Simulation summary

Mo₄CrMn₃ (P4/mmm, No. 123), +1% (001) biaxial strain by MACE-MPA-0 (machine-learned potential) → energy relative to the unstrained structure 2.739 meV per atom, mean biaxial stress (tension positive) 3.237 GPa
Rb₂K₂ZnP₂ (R3̄m, No. 166), under uniaxial strain of +1.2% in the [11̄00] direction by DFT (PBEsol) → energy relative to the unstrained structure 0.344 meV per atom, uniaxial stress (tension positive) 0.289 GPa
C₂Cl₂FNS (P2₁2₁2₁, No. 19), +1.2% (001) biaxial strain by r2SCAN+rVV10 → energy relative to the unstrained structure 0.228 meV per atom, mean biaxial stress (tension positive) 0.159 GPa
C₈H₈OS₂ (P1̄, No. 2), ε_biax = +1.5% in the (001) plane, all other strains zero by MACE-MPA-0+D3(BJ) (machine-learned potential) (remark: doubtful: it relaxed to a cell whose proportions differ from the given one's by over 8%) → energy relative to the unstrained structure 0.562 meV per atom, mean biaxial stress (tension positive) 0.534 GPa
InGeTe₃ (P3̄1m, No. 162), ε_biax = +1% in the (0001) plane, all other strains zero by rev-vdW-DF2 → energy relative to the unstrained structure 1.662 meV per atom, mean biaxial stress (tension positive) 0.871 GPa
Y₄SnTe₄ (C2/m, No. 12), +0.75% (100) biaxial strain by MACE-MPA-0 (machine-learned potential) → energy relative to the unstrained structure 0.785 meV per atom, mean biaxial stress (tension positive) 0.500 GPa
LaBiO₄ (C2/c, No. 15), under uniaxial strain of +0.5% in the [010] direction by MACE-MPA-0 (machine-learned potential) → energy relative to the unstrained structure 0.133 meV per atom, uniaxial stress (tension positive) 0.543 GPa
Cd₄Hg₂SeSTe₄ (C222, No. 21), ε_biax = +1% in the (001) plane, all other strains zero by PET-OMat-S+D3(BJ) (machine-learned potential) → energy relative to the unstrained structure 1.797 meV per atom, mean biaxial stress (tension positive) 0.869 GPa
Sc₂Hg₃Sb₄ (P4̄3m, No. 215), ε = +3.6% along [110], all other strain components zero by DFT (PBEsol) → energy relative to the unstrained structure 7.888 meV per atom, uniaxial stress (tension positive) 2.297 GPa
VTaSiC3 (P3m1), +0.5% uniaxial strain along [1-100] by CHGNet 0.3.0 (machine-learned potential) → energy relative to the unstrained structure 0.092 meV per atom, uniaxial stress (tension positive) 0.499 GPa
chalcopyrite AgAlSe2 (I-42d), -1% biaxial strain in the (001) plane by r2SCAN meta-GGA → energy relative to the unstrained structure 0.848 meV per atom, mean biaxial stress (tension positive) -0.555 GPa
LaPtPb2Si (I4mm), +1.2% uniaxial strain along [110] by PET-OMAD-S (machine-learned potential) → energy relative to the unstrained structure 0.747 meV per atom, uniaxial stress (tension positive) 0.732 GPa
URhGa₅ (P4/mmm, No. 123), under uniaxial strain of +1.6% in the [100] direction by MACE-MPA-0 (machine-learned potential) → energy relative to the unstrained structure 2.443 meV per atom, uniaxial stress (tension positive) 2.647 GPa
TiMoSe₂Te₂ (P3m1, No. 156), +1.6% (0001) biaxial strain by r2SCAN+rVV10 → energy relative to the unstrained structure 5.748 meV per atom, mean biaxial stress (tension positive) 2.447 GPa
stannite Cu₂ZnGeTe₄, -0.5% (110) biaxial strain by DFT (PBEsol) → energy relative to the unstrained structure 0.633 meV per atom, mean biaxial stress (tension positive) -0.509 GPa
Zr4ZnC2Bi (P-6m2), -2% biaxial strain in the (10-10) plane by MACE-MPA-0 (machine-learned potential) → energy relative to the unstrained structure 8.556 meV per atom, mean biaxial stress (tension positive) -3.968 GPa
C₅H₅NTe₃ (P1̄, No. 2), +1.2% (001) biaxial strain by r2SCAN+D3(BJ) → energy relative to the unstrained structure 0.338 meV per atom, mean biaxial stress (tension positive) 0.177 GPa
In₃AlN₃As (Pm, No. 6), +1.2% (100) biaxial strain by r2SCAN meta-GGA → energy relative to the unstrained structure 3.340 meV per atom, mean biaxial stress (tension positive) 2.700 GPa
Ti₆CrSb₂ (Amm2, No. 38), under uniaxial strain of +2% in the [001] direction by MACE-MPA-0 (machine-learned potential) (remark: doubtful: it relaxed to a cell whose proportions differ from the given one's by over 8%) → energy relative to the unstrained structure 2.032 meV per atom, uniaxial stress (tension positive) 1.857 GPa
BaCu2P2 (P4/nmm), -1.5% biaxial strain in the (001) plane by MACE-MPA-0 (machine-learned potential) → energy relative to the unstrained structure 3.255 meV per atom, mean biaxial stress (tension positive) -1.887 GPa
C₃Si (Pmma, No. 51), +3% (001) biaxial strain by SevenNet-l3i5 (machine-learned potential) (remark: doubtful: it relaxed to a cell whose proportions differ from the given one's by over 8%) → energy relative to the unstrained structure 11.30 meV per atom, mean biaxial stress (tension positive) 7.514 GPa
In5Al3P4Sb4 (R3m), +1.6% biaxial strain in the (0001) plane, other dimensions held by r2SCAN meta-GGA → energy relative to the unstrained structure 6.053 meV per atom, mean biaxial stress (tension positive) 2.074 GPa
WPd₃Cu₂ (P4/mmm, No. 123), ε_biax = +2% in the (001) plane, all other strains zero by PET-OMAD-S (machine-learned potential) → energy relative to the unstrained structure 13.44 meV per atom, mean biaxial stress (tension positive) 7.539 GPa
Co2Pt2Cu3 (C2/m), +0.75% biaxial strain in the (001) plane by EAM (force field) → energy relative to the unstrained structure 1.059 meV per atom, mean biaxial stress (tension positive) 1.854 GPa